Computed values

Mg7MoSb16Sn8 (P-4, #81), (100) surface plane; r2SCAN+rVV10 (remark: may be polar); surface energy 0.61 J/m²
CdZn4Te4S (Imm2); r2SCAN+rVV10; volume 27.4 Å³ per atom